Relaxed structures from a DFT study of Ru on In's site in InP (F-43m)

They can include metastable forms and reference structures, such as a clean host or a free molecule. Learned potentials proposed many of the starting structures, and made any amorphous part.

A periodic cell (In127P128Ru, charge -1), relaxed in HSE06:
256
Lattice="-11.8044 11.8044 11.8044 11.8044 -11.8044 11.8044 11.8044 11.8044 -11.8044" pbc="T T T"
P 10.328 10.329 -7.413
In 5.903 5.904 -5.902
In 8.863 8.863 -5.929
P 7.389 4.432 -4.431
P 13.276 4.449 -4.447
P 4.431 7.389 -4.432
P 10.334 7.388 -4.442
P 7.387 10.335 -4.442
P 4.449 13.276 -4.448
In 5.915 2.96 -2.953
In 11.808 2.967 -2.962
In 2.959 5.915 -2.953
In 8.865 5.913 -2.96
In 14.757 5.91 -2.96
In 5.913 8.865 -2.96
In 11.81 8.861 -2.964
In 2.966 11.808 -2.962
In 8.86 11.81 -2.964
In 5.909 14.757 -2.96
In 17.714 2.946 -2.938
In 2.945 17.714 -2.938
P 7.387 1.48 -1.475
P 13.276 1.485 -1.477
P 19.179 1.469 -1.465
P 10.334 4.437 -1.477
P 16.229 4.431 -1.477
P 4.491 4.492 -1.495
P 1.479 7.387 -1.475
P 7.406 7.407 -1.483
P 13.281 7.384 -1.479
P 4.436 10.335 -1.477
P 10.338 10.338 -1.482
P 1.485 13.276 -1.478
P 7.383 13.281 -1.479
P 4.431 16.229 -1.478
P 1.469 19.18 -1.465
P 1.479 1.479 -1.234
In 5.901 0.01 0.003
In 11.804 0 -0.002
In 3.033 3.033 -0.011
In 8.858 2.959 0
In 14.755 2.957 0.003
In 0.009 5.902 0.003
In 5.942 5.942 0.005
In 11.807 5.912 0.004
In 2.958 8.859 0
In 8.871 8.872 0.005
In 5.911 11.808 0.004
In 2.957 14.755 0.003
P 4.445 1.501 1.47
P 10.333 1.481 1.478
P 16.228 1.477 1.473
P 1.5 4.445 1.47
P 7.391 4.439 1.482
P 13.281 4.437 1.483
P 4.439 7.392 1.482
P 10.337 7.389 1.486
P 1.48 10.333 1.478
P 7.388 10.337 1.486
P 4.436 13.281 1.483
P 1.476 16.229 1.473
In 2.858 0.001 2.817
In 20.749 -0.001 2.817
In 0 2.858 2.817
In -0.001 20.749 2.817
In 5.88 -2.943 2.942
In 8.854 -0.004 2.947
In 14.753 0.003 2.947
In 17.727 2.942 2.942
In -2.943 5.881 2.942
In -0.004 8.855 2.947
In 0.003 14.754 2.947
In 2.942 17.728 2.942
In 11.804 -2.961 2.959
In 17.695 -2.954 2.954
In 5.912 2.954 2.954
In 11.804 2.961 2.959
In 2.953 5.913 2.954
In 8.862 5.911 2.963
In 14.758 5.909 2.966
In 5.91 8.863 2.963
In 11.808 8.86 2.973
In 2.961 11.804 2.959
In 8.86 11.808 2.973
In 5.909 14.758 2.966
In -2.955 17.695 2.954
P 7.365 -4.42 4.42
P 13.273 -4.439 4.445
P 10.328 -1.478 4.428
P 16.225 -1.471 4.426
P 4.37 -1.449 4.356
P 19.238 1.448 4.356
P 1.475 1.475 4.391
P 7.383 1.471 4.426
P 13.279 1.478 4.428
P -1.449 4.37 4.356
P 4.43 4.43 4.424
P 10.335 4.439 4.446
P 16.243 4.42 4.42
P -4.421 7.365 4.42
P 1.47 7.383 4.426
P 7.383 7.384 4.439
P -1.479 10.329 4.428
P 4.438 10.335 4.446
P -4.439 13.273 4.446
P 1.478 13.28 4.428
P -1.472 16.226 4.426
P 4.42 16.243 4.42
P 1.448 19.238 4.356
P 13.285 7.388 4.452
P 10.335 10.336 4.454
P 7.388 13.286 4.452
In 5.901 -5.902 5.903
In 11.805 -5.922 5.934
In 8.846 -2.953 5.901
In 2.941 -2.941 5.86
In 14.754 -2.946 5.902
In -0.001 0 5.861
In 5.865 -0.008 5.86
In 11.804 0 5.902
In 17.742 0.008 5.86
In -2.942 2.941 5.86
In 2.94 2.941 5.875
In 8.854 2.946 5.902
In 14.762 2.953 5.901
In -5.902 5.902 5.903
In -0.008 5.866 5.86
In 5.9 5.901 5.903
In 11.802 5.922 5.934
In -2.954 8.846 5.901
In 2.945 8.854 5.902
In 8.855 8.855 5.927
In -5.923 11.806 5.934
In -0.001 11.804 5.902
In 5.922 11.803 5.934
In -2.946 14.755 5.902
In 2.953 14.763 5.901
In 0.007 17.743 5.861
P 7.375 -7.376 7.387
P 13.278 -7.401 7.421
P 4.414 -4.415 7.357
P 10.323 -4.426 7.383
P 1.472 -1.473 7.356
P 7.355 -1.472 7.357
P 13.279 -1.472 7.381
P -1.473 1.472 7.356
P 4.416 1.469 7.362
P 10.328 1.472 7.381
P -4.415 4.414 7.357
P 1.469 4.417 7.362
P 7.372 4.415 7.373
P 13.285 4.425 7.383
P -7.376 7.375 7.387
P -1.472 7.355 7.357
P 4.414 7.372 7.373
P 10.33 7.401 7.421
P -4.426 10.323 7.383
P 1.471 10.329 7.381
P 7.4 10.33 7.421
P -7.401 13.278 7.421
P -1.472 13.28 7.381
P 4.425 13.285 7.383
In 5.894 -2.953 8.845
In 2.943 -0.006 8.841
In 8.837 -0.004 8.843
In -0.006 2.943 8.841
In 5.891 2.939 8.844
In -2.953 5.894 8.845
In 2.938 5.891 8.844
In -0.005 8.837 8.842
In 8.858 -5.91 8.866
In 11.801 -2.948 8.856
In 11.806 2.948 8.856
In 8.844 5.889 8.851
In 5.889 8.845 8.851
In -5.91 8.858 8.866
In -2.949 11.802 8.857
In 2.947 11.807 8.856
In 11.856 -8.9 8.961
In 11.752 8.901 8.961
In 8.9 11.752 8.961
In -8.901 11.856 8.961
P 10.335 -7.376 10.34
P 7.373 -4.425 10.327
P 4.42 -1.477 10.326
P 10.318 -1.472 10.327
P 1.466 1.466 10.323
P 7.367 1.469 10.328
P -1.478 4.421 10.326
P 4.397 4.397 10.321
P 10.324 4.417 10.329
P 7.312 7.313 10.31
P -4.426 7.373 10.327
P 1.469 7.368 10.328
P -7.376 10.335 10.339
P -1.473 10.319 10.327
P 4.417 10.324 10.329
P 10.325 10.325 10.571
In 8.946 -8.947 11.812
In 5.931 -5.931 11.809
In 2.958 -2.959 11.81
In 8.846 -2.951 11.808
In -0.001 0 11.811
In 5.892 -0.004 11.808
In 11.804 0 11.802
In 2.932 2.933 11.809
In 8.845 2.946 11.804
In -2.959 2.958 11.81
In -5.932 5.931 11.808
In -0.004 5.892 11.808
In 5.862 5.862 11.81
In 11.794 5.903 11.807
In -2.951 8.847 11.808
In 2.945 8.845 11.804
In 8.77 8.771 11.793
In -8.947 8.946 11.812
In 5.902 11.794 11.807
P 10.563 -10.564 13.033
P -10.564 10.563 13.034
P 7.429 -7.43 13.258
P 4.442 -4.442 13.281
P 10.327 -4.424 13.277
P 1.479 -1.479 13.288
P 7.367 -1.477 13.288
P -1.48 1.479 13.288
P 4.415 1.467 13.29
P 10.323 1.471 13.282
P -4.443 4.442 13.281
P 1.466 4.416 13.29
P 7.364 4.412 13.286
P -7.43 7.429 13.258
P -1.477 7.368 13.287
P 4.412 7.365 13.286
P 10.303 7.359 13.275
P -4.425 10.327 13.277
P 1.471 10.324 13.282
P 7.359 10.303 13.275
In 5.894 -2.954 14.77
In 2.943 -0.004 14.777
In 8.843 0 14.764
In -0.004 2.944 14.777
In 5.893 2.942 14.767
In -2.955 5.895 14.77
In 2.941 5.894 14.767
P 4.42 4.42 16.244
P 7.373 7.374 16.228
P 4.415 -1.481 16.256
P 1.468 1.469 16.258
P -1.482 4.416 16.256
In 2.948 2.949 17.731
In 2.929 -2.93 17.761
In -0.001 0 17.761
In -2.931 2.93 17.761
P 1.461 -1.462 19.26
P -1.463 1.462 19.26
Ru 0 -0.001 23.359

A periodic cell (In127P128Ru, charge -1, net moment 2 μB), relaxed in HSE06:
256
Lattice="-11.8044 11.8044 11.8044 11.8044 -11.8044 11.8044 11.8044 11.8044 -11.8044" pbc="T T T"
In 11.833 8.885 -8.882
In 8.936 11.798 -8.937
P 7.377 7.378 -7.378
P 13.277 7.382 -7.38
P 10.335 10.321 -7.382
P 7.426 13.259 -7.427
In 5.903 5.904 -5.903
In 11.806 5.907 -5.906
In 8.858 8.858 -5.909
In 5.931 11.809 -5.931
P 7.375 4.425 -4.425
P 13.279 4.428 -4.425
P 4.427 7.38 -4.427
P 10.327 7.378 -4.426
P 7.38 10.331 -4.43
P 4.442 13.278 -4.443
In 11.803 2.951 -2.951
In 2.953 5.898 -2.953
In 8.851 5.903 -2.951
In 5.903 8.856 -2.954
In 11.806 8.854 -2.953
In 2.96 11.808 -2.96
In 8.854 11.808 -2.954
In 5.901 14.762 -2.956
In 17.713 2.946 -2.946
In 5.893 2.952 -2.949
In 14.758 5.9 -2.948
In 2.936 17.731 -2.937
P 7.372 1.474 -1.474
P 13.279 1.476 -1.474
P 4.422 4.424 -1.473
P 10.327 4.426 -1.474
P 16.234 4.424 -1.473
P 1.476 7.376 -1.476
P 7.376 7.379 -1.475
P 13.28 7.377 -1.473
P 4.427 10.331 -1.476
P 10.328 10.33 -1.475
P 1.479 13.281 -1.48
P 7.375 13.284 -1.477
P 4.422 16.239 -1.479
P 1.464 19.209 -1.464
P 1.339 1.417 -1.34
In 5.884 0.004 0.004
In 11.802 -0.001 -0.001
In 2.919 2.922 -0.029
In 8.848 2.95 0
In 14.758 2.95 0.004
In 0.002 5.889 -0.002
In 5.897 5.898 -0.002
In 11.804 5.902 0.002
In 2.95 8.851 -0.002
In 8.853 8.854 0.001
In 0 11.807 -0.001
In 5.902 11.806 0
In 2.949 14.762 0
In -0.004 17.725 0.004
P -1.289 1.288 1.289
P 1.339 -1.339 1.418
P 7.372 -1.474 1.474
P 13.279 -1.474 1.476
P 4.412 1.476 1.476
P 10.328 1.478 1.478
P 16.235 1.474 1.474
P 1.483 4.422 1.469
P 7.375 4.426 1.478
P 13.281 4.428 1.479
P -1.474 7.373 1.474
P 4.426 7.378 1.477
P 10.329 7.379 1.478
P 1.474 10.329 1.476
P 7.377 10.331 1.477
P -1.479 13.28 1.478
P 4.425 13.283 1.475
P 1.474 16.236 1.474
P -1.477 19.197 1.476
In 17.713 -2.946 2.946
In 2.919 -0.029 2.922
In 8.848 0 2.95
In 14.758 0.004 2.95
In 0.006 2.867 2.867
In 5.89 2.944 2.944
In 17.729 2.943 2.943
In -2.943 5.879 2.943
In 2.946 5.895 2.946
In -0.004 8.85 2.95
In 0 14.761 2.95
In -2.944 17.719 2.944
In 11.803 -2.951 2.951
In 5.893 -2.949 2.952
In 11.802 2.958 2.958
In 8.851 5.901 2.953
In 14.76 5.902 2.958
In 5.901 8.853 2.953
In 11.805 8.854 2.957
In -2.958 11.806 2.958
In 2.95 11.805 2.951
In 8.854 11.804 2.956
In 5.902 14.758 2.953
In 2.949 17.716 2.952
P 7.375 -4.425 4.425
P 13.279 -4.425 4.428
P 4.422 -1.473 4.424
P 10.327 -1.474 4.427
P 16.234 -1.473 4.424
P 1.483 1.469 4.423
P 7.375 1.478 4.426
P 13.281 1.479 4.429
P -1.455 4.377 4.377
P 4.426 4.426 4.427
P 10.332 4.439 4.439
P 16.244 4.42 4.42
P -4.42 7.365 4.42
P 1.473 7.374 4.424
P 7.379 7.379 4.429
P 13.283 7.382 4.435
P -1.48 10.327 4.429
P 4.425 10.329 4.428
P 10.33 10.33 4.432
P -4.44 13.276 4.439
P 1.473 13.281 4.427
P 7.378 13.282 4.429
P -1.478 16.233 4.426
P 4.425 16.234 4.425
In 5.903 -5.903 5.904
In 11.806 -5.906 5.907
In 2.953 -2.953 5.898
In 8.851 -2.952 5.903
In 14.758 -2.948 5.901
In 0.002 -0.002 5.889
In 5.897 -0.002 5.899
In 11.804 0.002 5.902
In -2.943 2.943 5.879
In 2.946 2.946 5.895
In 8.851 2.953 5.902
In 14.76 2.957 5.903
In -5.904 5.904 5.904
In -0.006 5.873 5.873
In 5.9 5.901 5.901
In 11.801 5.925 5.925
In -2.958 8.848 5.903
In 2.947 8.85 5.9
In 8.852 8.855 5.911
In -5.925 11.807 5.925
In -0.003 11.804 5.902
In 5.905 11.802 5.907
In -2.954 14.757 5.902
In 2.951 14.757 5.903
P 7.377 -7.378 7.378
P 13.277 -7.381 7.382
P 4.427 -4.428 7.38
P 10.327 -4.426 7.378
P 1.476 -1.476 7.376
P 7.376 -1.475 7.379
P 13.28 -1.474 7.377
P -1.474 1.474 7.373
P 4.426 1.477 7.378
P 10.329 1.478 7.379
P -4.42 4.42 7.365
P 1.473 4.424 7.375
P 7.379 4.429 7.379
P 13.283 4.435 7.382
P -7.381 7.38 7.381
P -1.475 7.361 7.362
P 4.424 7.377 7.377
P 10.334 7.41 7.41
P -4.435 10.325 7.382
P 1.473 10.328 7.377
P 7.38 10.331 7.382
P -7.41 13.274 7.41
P -1.479 13.279 7.379
P 4.426 13.281 7.378
In -2.958 5.902 8.849
In -0.005 8.844 8.844
In 11.833 -8.883 8.885
In 8.858 -5.91 8.858
In 5.904 -2.955 8.857
In 11.806 -2.953 8.854
In 2.95 -0.002 8.852
In 8.853 0.001 8.854
In -0.004 2.95 8.85
In 5.901 2.952 8.853
In 11.805 2.957 8.855
In 2.947 5.9 8.85
In 8.852 5.911 8.855
In -5.927 8.868 8.868
In 5.906 8.851 8.851
In 11.763 8.928 8.928
In -8.928 11.845 8.927
In -2.958 11.804 8.854
In 2.952 11.803 8.854
In 8.882 11.776 8.885
P 10.335 -7.382 10.321
P 7.38 -4.43 10.331
P 4.427 -1.477 10.331
P 10.328 -1.475 10.33
P 1.474 1.476 10.329
P 7.378 1.477 10.331
P -1.48 4.428 10.328
P 4.425 4.428 10.33
P 10.33 4.432 10.33
P -4.435 7.382 10.325
P 1.473 7.377 10.328
P 7.38 7.382 10.331
P -7.405 10.34 10.34
P -1.477 10.324 10.324
P 4.428 10.328 10.328
P 7.382 13.273 10.321
P 10.386 10.465 10.465
In 8.937 -8.938 11.798
In 5.931 -5.932 11.81
In 2.96 -2.96 11.809
In 8.854 -2.954 11.808
In 0 -0.001 11.807
In 5.902 0 11.807
In -2.958 2.958 11.807
In 2.95 2.951 11.805
In 8.854 2.956 11.804
In -5.926 5.925 11.807
In -0.003 5.902 11.805
In 5.906 5.907 11.802
In -8.928 8.928 11.846
In -2.958 8.854 11.804
In 2.952 8.854 11.803
In 8.882 8.885 11.776
Ru -11.769 11.768 11.769
In 5.915 11.802 11.802
P 7.427 -7.427 13.259
P 4.443 -4.443 13.279
P 1.48 -1.48 13.281
P 7.375 -1.477 13.284
P -1.479 1.478 13.28
P 4.425 1.475 13.283
P -4.44 4.439 13.276
P 1.473 4.426 13.281
P 7.378 4.429 13.282
P -7.41 7.41 13.274
P -1.479 7.379 13.28
P 4.426 7.378 13.281
P 7.381 10.321 13.274
In 5.901 -2.956 14.762
In 2.95 -0.001 14.762
In 0 2.95 14.761
In 5.902 2.953 14.758
In -2.954 5.901 14.757
In 2.951 5.903 14.757
P 4.422 -1.48 16.239
P 1.474 1.474 16.236
P -1.478 4.426 16.233
P 4.425 4.425 16.234
In 2.936 -2.937 17.731
In -0.004 0.004 17.725
In -2.944 2.944 17.719
In 2.949 2.952 17.716
P 1.464 -1.464 19.209
P -1.477 1.476 19.197

A periodic cell (In127P128Ru, charge -1, net moment 2 μB), relaxed in HSE06:
256
Lattice="-11.8044 11.8044 11.8044 11.8044 -11.8044 11.8044 11.8044 11.8044 -11.8044" pbc="T T T"
P 10.336 10.336 -7.435
In 5.903 5.904 -5.903
In 8.869 8.87 -5.943
P 7.378 4.428 -4.426
P 13.275 4.44 -4.442
P 4.427 7.379 -4.426
P 10.328 7.388 -4.446
P 7.388 10.329 -4.446
In 11.806 2.962 -2.958
In 8.858 5.912 -2.962
In 14.751 5.909 -2.959
In 5.911 8.858 -2.962
In 11.805 8.86 -2.967
In 2.961 11.806 -2.958
In 8.86 11.806 -2.967
In 5.909 14.752 -2.959
In 17.705 2.95 -2.944
In 5.899 2.953 -2.948
In 2.952 5.9 -2.948
In 2.949 17.706 -2.944
P 7.383 1.479 -1.474
P 13.276 1.482 -1.476
P 19.172 1.485 -1.466
P 4.436 4.437 -1.474
P 10.33 4.436 -1.479
P 16.223 4.435 -1.478
P 1.478 7.383 -1.474
P 7.385 7.386 -1.479
P 13.276 7.386 -1.481
P 4.436 10.331 -1.479
P 10.331 10.332 -1.482
P 1.481 13.277 -1.476
P 7.385 13.276 -1.482
P 4.434 16.224 -1.478
P 1.484 19.173 -1.466
P 1.384 1.385 -1.271
Ru 0 0 0
In 5.902 0 0.001
In 11.804 0 0.001
In 17.706 0 0.001
In 2.947 2.948 -0.015
In 8.855 2.958 -0.001
In 14.752 2.958 0.003
In -0.001 5.902 0.001
In 5.909 5.909 0
In 11.804 5.912 0.001
In 2.957 8.856 -0.001
In 8.859 8.859 0
In -0.001 11.804 0.001
In 5.911 11.804 0.001
In 2.957 14.753 0.003
In -0.001 17.707 0.001
P 4.435 1.485 1.467
P 10.331 1.482 1.477
P 16.225 1.479 1.475
P 1.484 4.436 1.467
P 7.385 4.435 1.479
P 13.277 4.436 1.48
P 4.434 7.385 1.479
P 10.332 7.386 1.483
P 1.481 10.332 1.477
P 7.385 10.332 1.483
P 4.436 13.278 1.48
P 1.478 16.225 1.475
In 2.896 -0.027 2.845
In 20.712 0.027 2.845
In -0.027 2.896 2.845
In 0.027 20.712 2.846
In 8.855 -0.001 2.948
In 14.753 0.001 2.948
In 5.902 2.95 2.945
In 17.708 2.953 2.949
In 2.949 5.903 2.945
In -0.001 8.855 2.948
In 0 14.753 2.948
In 2.953 17.709 2.949
In 11.802 2.962 2.959
In 8.856 5.909 2.96
In 14.75 5.912 2.963
In 5.909 8.857 2.96
In 11.803 8.86 2.968
In 2.961 11.803 2.959
In 8.86 11.803 2.968
In 5.912 14.75 2.963
P 7.378 -4.428 4.427
P 13.275 -4.44 4.443
P 4.396 -1.465 4.381
P 10.33 -1.477 4.427
P 16.228 -1.476 4.424
P 1.467 1.468 4.37
P 7.38 1.476 4.424
P 13.278 1.477 4.427
P 19.212 1.464 4.381
P -1.465 4.396 4.381
P 4.428 4.429 4.421
P 10.333 4.44 4.443
P 16.229 4.427 4.427
P -4.428 7.379 4.427
P 1.476 7.381 4.424
P 7.385 7.385 4.441
P 13.279 7.388 4.447
P -1.477 10.331 4.427
P 4.44 10.333 4.443
P -4.441 13.275 4.443
P 1.476 13.278 4.427
P 7.388 13.28 4.447
P -1.477 16.228 4.424
P 4.427 16.23 4.427
P 1.464 19.212 4.381
P 10.333 10.334 4.451
In 5.903 -5.904 5.904
In 11.808 -5.925 5.933
In 8.853 -2.952 5.903
In 14.756 -2.951 5.903
In 2.946 -2.947 5.874
In -0.001 0 5.856
In 5.879 -0.004 5.872
In 11.804 0 5.903
In 17.729 0.004 5.872
In -2.947 2.947 5.873
In 2.934 2.935 5.862
In 8.852 2.951 5.903
In 14.755 2.952 5.903
In -5.904 5.904 5.904
In -0.005 5.879 5.872
In 5.9 5.901 5.902
In 11.799 5.925 5.933
In -2.953 8.853 5.903
In 2.951 8.852 5.903
In 8.857 8.858 5.932
In -5.925 11.809 5.933
In -0.001 11.804 5.903
In 5.924 11.8 5.933
In -2.952 14.756 5.903
In 2.951 14.755 5.903
In 0.004 17.729 5.872
P 7.375 -7.376 7.385
P 13.268 -7.408 7.425
P 4.419 -4.419 7.364
P 10.328 -4.424 7.382
P 1.47 -1.471 7.355
P 7.363 -1.471 7.362
P 13.281 -1.474 7.379
P -1.471 1.471 7.355
P 4.415 1.475 7.358
P 10.327 1.474 7.379
P 16.244 1.471 7.362
P -4.42 4.419 7.364
P 1.475 4.416 7.358
P 7.376 4.425 7.378
P 13.28 4.424 7.382
P -7.376 7.376 7.385
P -1.472 7.364 7.362
P 4.425 7.377 7.378
P 10.339 7.408 7.425
P -4.424 10.328 7.382
P 1.473 10.328 7.379
P 7.407 10.34 7.425
P -7.408 13.269 7.425
P -1.474 13.281 7.379
P 4.423 13.28 7.382
In 5.895 -2.948 8.845
In 2.943 -0.001 8.837
In 8.842 -0.002 8.847
In -0.002 2.944 8.837
In 5.892 2.946 8.842
In -2.948 5.895 8.845
In 2.946 5.892 8.842
In -0.002 8.842 8.846
In 8.854 -5.901 8.86
In 11.804 -2.949 8.857
In 11.803 2.949 8.857
In 8.851 5.904 8.856
In -5.902 8.855 8.86
In 5.904 8.851 8.856
In -2.95 11.805 8.857
In 2.949 11.804 8.857
In 11.831 -8.908 8.96
In 11.777 8.908 8.96
In -8.909 11.831 8.96
In 8.907 11.777 8.96
P 10.319 -7.368 10.338
P 7.369 -4.419 10.326
P 4.418 -1.472 10.323
P 10.322 -1.472 10.328
P 1.472 1.472 10.322
P 7.367 1.473 10.325
P -1.473 4.418 10.323
P 4.418 4.418 10.325
P 10.325 4.421 10.331
P -4.42 7.37 10.326
P 1.473 7.368 10.325
P 7.367 7.368 10.331
P -7.369 10.32 10.338
P -1.473 10.322 10.328
P 4.42 10.326 10.331
P 10.419 10.42 10.533
In 8.856 -8.857 11.82
In 5.894 -5.895 11.806
In 2.944 -2.945 11.805
In 8.846 -2.949 11.807
In -0.001 0 11.805
In 5.892 0 11.805
In -2.945 2.945 11.805
In 2.944 2.945 11.805
In 8.846 2.949 11.803
In -5.895 5.895 11.806
In -0.001 5.893 11.805
In 5.894 5.895 11.804
In -2.949 8.846 11.807
In 2.948 8.846 11.803
In -8.857 8.857 11.821
In 8.856 8.857 11.789
P 10.419 -10.42 13.076
P -10.42 10.419 13.077
P 7.367 -7.368 13.279
P 4.418 -4.418 13.285
P 10.325 -4.421 13.279
P 1.472 -1.472 13.287
P 7.367 -1.473 13.285
P -1.473 1.472 13.287
P 4.418 1.472 13.287
P 10.322 1.472 13.282
P -4.419 4.418 13.285
P 1.471 4.418 13.287
P 7.369 4.419 13.284
P -7.368 7.368 13.279
P -1.474 7.368 13.285
P 4.419 7.37 13.284
P 10.319 7.368 13.272
P -4.422 10.326 13.279
P 1.472 10.322 13.282
P 7.368 10.32 13.272
In 8.854 5.901 14.75
In 5.901 8.855 14.75
In 8.851 -5.904 14.753
In 5.892 -2.946 14.768
In 2.943 0.001 14.773
In 8.842 0.002 14.763
In 0.001 2.944 14.773
In 5.895 2.948 14.765
In -2.947 5.892 14.768
In 2.947 5.895 14.765
In 0.001 8.843 14.763
In -5.905 8.851 14.753
P 4.419 4.419 16.246
P 7.375 7.376 16.225
P 4.415 -1.475 16.252
P 1.47 1.471 16.255
P -1.476 4.416 16.252
In 2.934 -2.935 17.748
In -2.935 2.935 17.748
In 2.946 2.947 17.736
In -0.001 0 17.754
P 1.467 -1.468 19.24
P -1.469 1.468 19.24
